First-principles data

Compound; Space group; Theory; Fermi-level density of states g(E_F) in the presence of SOC [per eV per atom]; Atomization energy per atom with SOC [eV per atom]
LiLa2HfS5; Cmc2_1, no. 36; r2SCAN meta-GGA; 0.19; 5.45